Simulation summary

SrYAgTe2Se (space group Cmcm) | r2SCAN+rVV10 | ΔE(VB1–VB2) 0.00 eV
Ca2Zn4GaAl3 (space group P-4m2) | r2SCAN meta-GGA | average volume per atom 19.1 Å³/atom
Ag6VF12 (space group R-3) | r2SCAN meta-GGA | zz component of the Ag electric-field-gradient tensor in its principal axis system 3.95 ×10²¹ V/m² | EFG asymmetry parameter η at the Ag site 0.75 | zz component of the V electric-field-gradient tensor in its principal axis system 2.91 ×10²¹ V/m² | EFG asymmetry parameter η at the V site 0.00 | V quadrupolar coupling constant CQ (absolute value) 3.66 MHz | highest NQR transition frequency for V 0.785 MHz
CaTa2O6 (space group Pnma) | r2SCAN+SOC | r²SCAN energy gap with spin-orbit interaction 4.06 eV [measured: CaTa2O6 (phase not stated): band gap 4.0 eV]
BaPt(BO3)2 (space group R-3) | r2SCAN meta-GGA | heat of formation -2.19 eV atom⁻¹
Ca2Cu(PO4)2 (space group C2/m) | r2SCAN+U | energy above the convex hull 10 meV per atom | crystal density 3.32 g cm⁻³
KTl5Br6 (space group C2/m) | r2SCAN+rVV10 | zz component of the K electric-field-gradient tensor in its principal axis system 0.13 ×10²¹ V/m² | EFG asymmetry parameter η at the K site 0.02 | K quadrupolar coupling constant CQ (absolute value) 0.189 MHz | highest NQR transition frequency for K 0.095 MHz
BaNi2In (space group Pmma) | r2SCAN meta-GGA | plasma frequency ωp 3.70 eV | rms Fermi velocity ⟨v_F²⟩^(1/2) 3.87 ×10⁵ m/s | interconnect figure of merit ρλ 14.9 ×10⁻¹⁶ Ω m² | minimum plasma frequency 3.42 eV | maximum plasma energy ħω_p 4.14 eV | resistivity × MFP along the best axis 12.0 ×10⁻¹⁶ Ω m²
Na2Fe(CO3)(PO4) (space group P21/m) | r2SCAN+U | net magnetization 0.00 μB per atom
GdS2Br2 (space group P-1) | r2SCAN+rVV10 | average volume per atom 31.9 Å³/atom
CuZrSnS4 (space group Imma), 119Sn Mössbauer spectrum | r2SCAN meta-GGA | Sn isomer shift δ (vs. CaSnO3 or SnO2) 2.48 mm/s | tin quadrupole splitting Δ -0.19 mm/s | zz component of the Sn electric-field-gradient tensor in its principal axis system 2.23 ×10²¹ V/m² | EFG asymmetry parameter η at the Sn site 0.48
La2NiAu3Sn4 (space group P-4m2) | r2SCAN meta-GGA | reflectance at 450 nm 48 % | reflectance at 550 nm 52 % | reflectance at 633 nm 55 % | reflectance at 650 nm 56 %
Li4FeN2 (space group P-1) | r2SCAN shifted to the HSE06 gap | long-wavelength index of refraction 2.41 | electronic contribution to the dielectric constant 5.82 | optical constant n at 589 nm 3.00 | optical birefringence (λ → ∞) 0.587 | birefringence (λ = 589 nm) 1.274 | absorption threshold for vertical transitions at α = 1 μm⁻¹ 1.88 eV
La2ScZrAs4 (space group P2/m) | r2SCAN meta-GGA | elastic constant C11 151 GPa | elastic constant C12 45.2 GPa | elastic constant C13 61.6 GPa | elastic constant C22 151 GPa | elastic constant C23 61.5 GPa | elastic constant C33 147 GPa
Ba2Ga3Sn (space group Pmm2) | r2SCAN meta-GGA | Sn 5s electron count per atom (filled states) 1.3 | EF-referenced center of mass of the occupied Sn 5s partial DOS -7.58 eV | Sn 5p electron count per atom (filled states) 3.2 | EF-referenced center of mass of the occupied Sn 5p partial DOS -2.31 eV
La2Rh7P4 (space group Pmn2_1) | r2SCAN meta-GGA | DOS at the Fermi level 0.47 per eV per atom